With transition-state theory on HSE06-D3(BJ)//r2SCAN+rVV10, we obtain for the reaction HfCp(OMe)3 → Hf(C5H5)(OMe)2* + OMe* (HfCp(OMe)3 = (cyclopentadienyl)trimethoxohafnium) on amorphous HfO2 film surface with an areal OH density of 6.7/nm² (1.19 nm² surface unit cell, gas-phase pressure of 10 Pa) (remark: r2SCAN+rVV10 missed its lab check on sticking probabilities; a lower path may exist; one patch of a glass that a learned potential made; the product can fall back, so it assumes a further step that takes 1 s; with estimated vibrations) a log10(net TOF / s⁻¹) at 150 °C, without competing reactions of -2.4, a log10(net TOF / s⁻¹) at 250 °C, without competing reactions of -1.8, a log10(net TOF / s⁻¹) at 350 °C, without competing reactions of -1.5 and a log10(net TOF / s⁻¹) at 450 °C, without competing reactions of -3.3.
Calculations on Rh(acetylacetonato)2 on (111)-oriented Rh with predeposited B at an areal density of 23.5 atoms/nm² (1.57 nm² cell, acac: acetylacetonate) with rev-vdW-DF2 (remark: this method missed its lab check on clean surfaces; the surface itself rearranges; the layer rearranges into a higher form than its reference, and a lower one may exist; the layer has a lower arrangement that the search missed; the search may have missed a lower arrangement of the layer) yield a reaction energy to form it from solid rhodium and gaseous CH4, H2O and H2 of 7.23 eV.
With LAK ΔSCF on r2SCAN geometries, we obtain for an O atom (neighbours Ga at 1.81 Å (which has 4 O), Ga at 1.87 Å (4 O), Zn at 1.99 Å (4 O); 3.89 Å from the defect) at interstitial H (charge -1; as H on metal; nearest metals Zn at 1.6 Å, Zn at 1.7 Å, Zn at 2.9 Å, Ga at 3.2 Å and In at 3.5 Å) in amorphous indium gallium zinc oxide with an atomic ratio of In:Ga:Zn = 1:1:4 (remark: not checked against measurements; a learned potential made the glass; usually not the lowest form at this charge; includes a lasting rearrangement of the glass; without the cell's charged background, about 0.2 eV higher per unit of positive charge) an O 1s chemical shift in binding energy, referenced to the average of all O sites in the defect-free film of 0.86 eV.
Calculations on the reaction AlBr3(py)(g) + e⁻ → AlBr2(py)(g) + Br⁻(g) (py: pyridine) with ωB97M-V//ωB97X-D3(BJ) (remark: not checked against measurements) yield a reaction threshold energy from thermochemistry at 0 K of 1.38 eV.
Calculations on the aqueous cleavage of the Si-N bond of Si(NH2)2(OH)-NHSiH3 (a cluster model of silicon nitride) by HF with H3PO4 (3 further explicit waters, etchant at 1 mol/L, its parts already together, associative path) with ωB97M-V/SMD//B3LYP-D4 (remark: this method missed its lab check) yield a relative free energy of the product complex (PC) at 25 °C, with the sum of the isolated reactants set to zero of -118.8 kJ/mol.
With r2SCAN with HSE06 band edges, we obtain for substitutional Ge on the Ga site (Ge_Ga) in α-gallium oxide in R-3c, No. 167 (remark: this method missed its lab check) a highest stable defect charge state of 1 e and a lowest charge state that is stable of 0.00 e.
Calculations on tricarbonyl(trimethylenemethane)ruthenium adsorbed on a full inhibitor layer of trichloro(propyl)silane (bound by Si(nPr)Cl3 → SiC3H7Cl2* + Cl*; 2.0 per nm²) on clean copper (111) surface (simulation cell cross-section 1.48 nm²) with transition-state theory on optB88-vdW//r2SCAN+rVV10 (remark: not checked against measurements; with estimated vibrations) yield a log10 of the first-order rate constant for molecular desorption in s⁻¹ at 150 °C of 10.7, a log10 of the first-order rate constant for molecular desorption in s⁻¹ at 250 °C of 12.1 and a log10 of the first-order rate constant for molecular desorption in s⁻¹ at 350 °C of 12.9.
With rev-vdW-DF2, we obtain for the reaction WH(Cp)* → W(Cp)* + H* on W(110) (remark: this method missed its lab check) an activation energy from the adsorbed reactant of 0.52 eV.
Calculations on C on O's site in monoclinic ZrO2 in P21/c (charge +1, spin 1/2, on the O site with 3 Zr at a mean 2.09 Å, about C1 symmetry, nucleus: Zr with 6 O at 2.08 to 2.26 Å and 1 C at 2.29 Å, 2.29 Å from the atom with the most spin) with hybrid DFT (HSE06) (remark: this charge is never the stable one; the isotropic part lacks core polarization) yield a b(⁹¹Zr) (axial hf coupling, A∥ = a + 2b) of -1.78 MHz.
Calculations on the reaction butanal → C4H7O* + H* (as an enolate) on model native oxide of W: a-WO3, 4.1 OH nm⁻² (simulation cell cross-section 1.46 nm²) with HSE06-D3(BJ)//r2SCAN+rVV10 (remark: r2SCAN+rVV10 missed its lab check on barriers; a lower path may exist; one patch of a glass that a learned potential made) yield an E_a from the adsorbed state of 1.33 eV and a transition-state energy referenced to the reactants at infinite separation of 0.34 eV.
With optB88-vdW//r2SCAN+rVV10, we obtain for the reaction O-H* + GeH4 → O-GeH3* + H2 on amorphous Al2O3 film surface with an areal OH density of 7.2/nm² (simulation cell cross-section 1.11 nm²) (remark: not checked against measurements; one patch of a glass that a learned potential made; other bonds change too; the slab has a lower form) an E(adsorbed products) − E(separated reactants) of -0.38 eV, a reaction energy between isolated reactants and isolated products of -0.29 eV and an energy required to desorb the gaseous product of 0.09 eV.
Calculations on AcOH adsorbed on the bare Cu2O(111) surface (not dissociated, surface concentration 0.81E14 cm-2) with r2SCAN+rVV10 yield a net atoms-in-molecules (Bader) charge on the adsorbate of 0.02 e and an adsorption-induced change in vacuum level, ΔE_vac of -0.67 eV.
Calculations on HNMe2 adsorbed on amorphous Si2N2O with 1.7 NH2, 3.4 OH and 3.4 NH per nm² (coverage 0.85 per nm², intact) with rev-vdW-DF2//r2SCAN+rVV10 (remark: not checked against measurements; one small patch, and a learned potential made the glass; the surface is metastable, as it has a lower form) yield a binding energy to the surface (negative if bound) of -0.75 eV.
With CCSD(T)//ωB97X-D3(BJ), we obtain for the electron-attachment-induced cleavage of vapor-phase RuOCl4 into neutral RuCl4 and the atomic oxygen anion (remark: not checked against measurements; some of this molecule's thresholds have a large triples correction; a ground state's spin is unsure) a reaction threshold energy from thermochemistry at 0 K of 2.10 eV.
With rev-vdW-DF2 on r2SCAN+rVV10 geometries, we obtain for the reaction Si-Si + H2 → Si-H + H-Si of one molecule with one Si-Si bond in hydrogenated amorphous silicon carbide (SiC:H) with 42% H (modelled as Si40C44H60) (at one 2.49 Å bond picked for a low product, with the attacked Si bonded to 3 C and 1 Si, and the leaving Si to 1 H, 2 C and 1 Si at angles of 96°, 107° and 119° to the bond) (remark: the same calculation in r2SCAN+rVV10 missed its lab check on reaction energies; the glass is a bond-switching model) a reaction energy relative to the gas-phase molecule and the pristine glass (negative = exothermic) of -0.63 eV.
With r2SCAN+rVV10, we obtain for the reaction SiH4(g) → SiH3* + H* (dissociative adsorption; SiH3 goes to the Sn atom and H to the Ge atom) at the two atoms of one dimer (bare Ge and bare Sn) on clean Ge(001) 2×1 (periodic surface cell, 2.56 nm²) (remark: not checked against measurements) a pre-reaction adsorption energy, negative when bound of -0.34 eV and a reaction energy relative to the separated reactants, product at the best site found of -1.21 eV.
With r2SCAN+rVV10, we obtain for an unsupported ultrathin film of rutile-phase TiO2 (P42/mnm) consisting of 6 cation planes parallel to (100) ((2×2) cell, 1 NH3(ads)/54 Å² on each side) (remark: not checked against measurements) an interlayer spacing between cation layers 1 and 2 (numbered from the surface, averaged over both faces) of 2.249 Å, an interlayer spacing between cation layers 2 and 3 (numbered from the surface, averaged over both faces) of 2.336 Å and an interlayer spacing between cation layers 3 and 4 (numbered from the surface, averaged over both faces) of 2.271 Å.
With r2SCAN+rVV10, we obtain for the etch step (*Si)2(*SiF)SnF + HF(g) → (*Si)2SnF2 + *SiHF (HF breaking the Sn-Si dimer bond; Sn in place of the reacting Si atom) on Si(100)-(2×1):F with one F per dimer atom (supercell cross-section 1.18 nm²) (remark: its k-points omit Γ, so the gap may be too wide) a computed thin-slab energy gap before the reaction step, taking surface states into account of 1.40 eV, a computed electronic band gap of the thin slab in the transition structure, with surface states included of 1.41 eV and a computed band gap of the thin slab with adsorbed products, including surface states of 1.43 eV.
With RPBE, we obtain for Pd2B in Pnnm (remark: not checked against measurements) a total Fermi surface area, summed over both spins of 25.7 Å⁻², an average Fermi velocity of 7.59 ×10⁵ m/s and a N(E_F) of 0.301 states/(eV atom).
With RPBE//r2SCAN+rVV10, we obtain for the reaction AsH3(g) → AsH2* + H* (dissociative adsorption) at the two atoms of one dimer (bare Si and bare Si) on clean Si(001)-(2×1) with one top-layer P neighbour that is not bonded to the reaction site, at the nearest like site (periodic surface cell, 2.36 nm²) (remark: not checked against measurements; the adsorbed state is at another site) a pre-reaction adsorption energy, negative when bound of -0.46 eV.
With DFT (PBEsol), we obtain for Y-doped tetragonal (P42/nmc) ZrO2 with Y on 6.25% of cation sites and compensating vacancies on 1.56% of O sites (lattice-matched to the polar phase's (001) plane under 0% biaxial strain, own minimum-energy orientation, cation disorder from a single Zr30Y2O63 SQS) (remark: the same calculation in r2SCAN+rVV10 missed its lab check) a mean strain-clamped static permittivity, electronic plus ionic of 49.4, a static ε_zz at fixed strain, z along the film normal and the fourfold axis normal to z of 64.3, a smallest principal value of ε_r^S (static) of 21.4, a middle eigenvalue of the static dielectric tensor at fixed strain of 58.2 and a largest principal static relative permittivity ε^S of 68.6.
With harmonic transition-state theory on rev-vdW-DF2, we obtain for the surface step Mo(CH2CHCH2)* + O* → Mo* + CH2CH(CH2)O* on the Mo(321) surface (remark: this method missed its lab check on barriers; the saddle is only one stage's, and another may be higher; DFT didn't follow the whole path) a lg(k_f/s⁻¹) at 200 °C, site-normalised, unit coverages of -15.0, a lg(k_f/s⁻¹) at 300 °C, site-normalised, unit coverages of -10.0, a lg(k_f/s⁻¹) at 400 °C, site-normalised, unit coverages of -6.5 and a log10(k_rev/s⁻¹) at 300 °C, per site at unit coverages of 4.7.
With ωB97M-V//ωB97X-D3(BJ), we obtain for the F-loss channel forming SiH2Br⁻ in DEA to gaseous SiH2FBr (remark: not checked against measurements) a reaction threshold energy from thermochemistry at 0 K of 4.46 eV.
With DFT (PBEsol), we obtain for F interstitial at the 1/3⟨11-20⟩(0001) edge dislocation in hexagonal Ru (ruthenium) in P63/mmc, No. 194 (Burgers vector b = 1/3⟨11-20⟩, dislocation line ∥ ⟨1-100⟩, glide plane (0001), defect spacing along the line 9.3 Å) a nearest-neighbor distance of F at the dislocation core of 2.11 Å, a Löwdin charge on F at the dislocation core of -0.46 e, a distance of the lowest-energy site from the dislocation core centre of 1.8 Å and a percentage excess in Voronoi volume at its preferred site in the pristine core of 5.2 %.
Calculations on an O interstitial next to an O interstitial (O_i–O_i) in β-silicon nitride (charge 0, C1 symmetry, local vibrational mode: the 2nd highest of 2 found about its light atoms, in a phonon gap) with DFT (r2SCAN) (remark: its lab check passed, but had no case like this; further local modes may be missing; may lie within the host's longitudinal optical band) yield a harmonic wavenumber of 774 1/cm and a localised-mode wavenumber in the harmonic approximation for ¹⁵N rather than ¹⁴N on the defect's N site of 766 1/cm.
Calculations on WOF4 in I4 with rev-vdW-DF2 (remark: has imaginary modes) yield an energy of a C2/m polymorph relative to this structure of 0.033 eV per atom.
Calculations on the aqueous conversion of [In(C3H2O4)(OH)(H2O)3] (octahedral, singlet, ligand bound by 2 carboxyl O) to [In(C3H2O4)(OH)(H2O)4] (octahedral, singlet, ligand bound by 1 carboxyl O) (balanced by liquid water; ligand, in any protonation state: malonate) with ωB97M-V/SMD//B3LYP-D4 with no outer waters (remark: not checked against measurements) yield a standard Gibbs energy change at 25 °C of 29.8 kJ/mol.
With LAK on r2SCAN geometries, we obtain for a Zn atom (bonded to 4 O at 1.96 to 2.10 Å) in amorphous indium gallium zinc oxide with an atomic ratio of In:Ga:Zn = 1:2:1 (quenched, defect-free, sample ID 4) (remark: such values missed their lab check; a learned potential made the glass) a ⁶⁷Zn quadrupolar coupling constant C_Q of 24.1 MHz.
With r2SCAN-D4//ωB97X-D3(BJ), we obtain for gaseous Ni(NMe2) (name: (dimethylamido)nickel) (remark: not checked against measurements) a VEA of 0.78 eV.
With ωB97M-V//ωB97X-D3(BJ), we obtain for the gas-phase dissociation C3F8 → n-C3F7 + F (parent molecule: octafluoropropane) (remark: not checked against measurements) a bond cleavage energy at 0 K of 5.32 eV.
With harmonic transition-state theory on optB88-vdW//rev-vdW-DF2, we obtain for the reaction Al(C2H5)(acac)* → Al(acac)* + C2H5* on Al/Co-terminated CoAl(110) (acac: acetylacetonate) (remark: the same calculation in rev-vdW-DF2 missed its lab check on barriers; the program warned about an electronic state) a log10 k_f(200 °C) in s⁻¹ of 5.7, a log10 k_f(300 °C) in s⁻¹ of 7.3 and a log10 k_f(400 °C) in s⁻¹ of 8.4.
With PBE0-D3(BJ), we obtain for gaseous GaBr3(py) (py: pyridine) a Ga-Br bond distance, center to ligand of 2.301 Å, a Ga-N bond distance, center to ligand of 2.043 Å, an intrinsic atomic orbital partial charge on the central gallium of 0.59 e and a Bader partial charge on the Ga centre of 1.50 e.